Calculated properties

Task: estimate the GLLB-SC result for cubic intermetallic MgTiRhAl (F-43m, No. 216).
Answer: effective mass of electrons 1.12 m₀

Q: What does DFT-PBEsol give for rhombohedral zinc mercury oxide Zn2HgO3 (R-3m, No. 166)?
A: The effective mass of electrons is 0.21 m₀.

Q: What does DFT (LDA) give for rhombohedral gold thallium bismuth chloride Au2TlBiCl6 (R-3, No. 148)?
A: The effective mass of electrons is 0.42 m₀.

Q: What does r2SCAN+D3(BJ) give for tetragonal Ag2InBSe4 (I-4, No. 82)?
A: The effective mass of electrons is 0.12 m₀.

Task: estimate the MVS result for TlSnF3 (R-3).
Answer: effective mass of electrons 0.98 m₀

Task: estimate the DFT-PBEsol result for hexagonal francium yttrium oxide FrYO2 (P63/mmc, No. 194).
Answer: effective mass of electrons 0.40 m₀

Task: estimate the DFT-PBEsol result for rhombohedral K3AgC4N4 (R3c, No. 161).
Answer: effective mass of electrons 4.77 m₀

Q: What does r2SCAN+D4 give for tetragonal Rb2CdF2Cl2 (I4/mmm, No. 139)?
A: The effective mass of electrons is 0.49 m₀.

Q: What does DFT (LDA) give for rhombohedral TeSO6 (R-3, No. 148)?
A: The effective mass of electrons is 0.52 m₀.

Task: estimate the DFT-PBEsol result for BaSr3Mg2Sb4 (Cm).
Answer: effective mass of electrons 0.31 m₀

Q: What does optB86b-vdW give for MgCd2ZnO4 (R3m) (remark: doubtful: the gap is so narrow that the bands may be inverted)?
A: The effective mass of electrons is 0.11 m₀.

Task: estimate the PBEsol+U result for SrVNO2 (P4mm) (remark: doubtful).
Answer: effective mass of electrons 0.66 m₀

Task: estimate the r2SCAN+rVV10 result for Al2InB2As5 (Cm).
Answer: effective mass of electrons 0.31 m₀

Q: What does DFT-HSE06 give for monoclinic Hg2MgSTe2 (Cm, No. 8)?
A: The effective mass of electrons is 0.09 m₀.

Task: estimate the DFT-PBEsol result for KLi2SbSeS3 (Cm).
Answer: effective mass of electrons 0.60 m₀

Task: estimate the HISS+SOC result for orthorhombic cesium magnesium silver sulfide CsMgAgS2 (Cmme, No. 67).
Answer: effective mass of electrons 0.46 m₀

Q: What does DFT-r2SCAN give for Cd2HgMgTe4 (Pmm2)?
A: The effective mass of electrons is 0.10 m₀.

Task: estimate the optB88-vdW result for trigonal barium cadmium oxide Ba2CdO3 (P-3m1, No. 164).
Answer: effective mass of electrons 0.35 m₀

Q: What does DFT-PBEsol give for triclinic hafnium zirconium oxide Hf3ZrO8 (P1, No. 1)?
A: The effective mass of electrons is 1.34 m₀.

Q: What does DFT-r2SCAN give for trigonal strontium titanium lead oxide Sr3Ti2PbO9 (P-3m1, No. 164)?
A: The effective mass of electrons is 0.52 m₀.

Task: estimate the TASK result for rhombohedral barium scandium oxide Ba3Sc4O9 (R-3m, No. 166).
Answer: effective mass of electrons 0.91 m₀

Task: estimate the DFT-HSE06 result for orthorhombic intermetallic KLi2Bi (Pmmn, No. 59).
Answer: effective mass of electrons 0.15 m₀

Task: estimate the DFT-HSE06 result for Hg3ZnTe4 (I-42m).
Answer: effective mass of electrons 0.03 m₀

Q: What does DFT-PBEsol give for rhombohedral cesium thallium fluoride Cs3TlF4 (R3m, No. 160)?
A: The effective mass of electrons is 0.61 m₀.